Calculated properties

compound & symmetry & case & method & remark & E_surf [J/m2] \\
\hline
orthorhombic InS & Pnnm & (001) surface, 5.9 Å film & LDA & doubtful: it includes the strain energy of another functional's geometry & 0.82 \\
orthorhombic Zn2BeS2Se (010) & Imm2 & 11.1 Å slab & MACE-MPA-0 (machine-learned potential) & - & 0.45 \\
tetragonal NiPtCo2Fe2 (110) & P4/mmm & 4.1 Å slab & PBEsol & doubtful: it includes the strain energy of another functional's geometry & 2.49 \\
Na2CdPb & F-43m & (110) surface, 10.6 Å film & LDA & doubtful: it includes the strain energy of another functional's geometry & 0.43 \\
orthorhombic BiSeI (bismuth selenide iodide) & Pnma & (010)-oriented surface, 8.4 Å slab & RPBE & doubtful: it includes the strain energy of another functional's geometry & 0.08 \\
trigonal AlB2P2As (11-20) & P3m1 & 7.0 Å slab & PBE & - & 0.85 \\
LaAuAl3 & I4mm & (100) surface, 6.6 Å film & PBEsol & doubtful: it includes the strain energy of another functional's geometry & 1.39 \\
monoclinic AlGaIn2N4 (010) & Cm & 5.0 Å slab & PBE & - & 1.50 \\
HfGeO4 & I-4m2 & (100) surface, 7.7 Å film & LDA & doubtful: it includes the strain energy of another functional's geometry & 1.12 \\
TaP & P-6m2 & (11-20) surface, 8.2 Å film & WC & doubtful: it includes the strain energy of another functional's geometry & 2.87 \\
monoclinic AlAuAsBr (010) & Cc & 13.7 Å slab & PBEsol & - & 0.31 \\
CoAl3 & R-3m & (11-20) surface, 7.0 Å film & LDA & doubtful: it includes the strain energy of another functional's geometry & 1.77 \\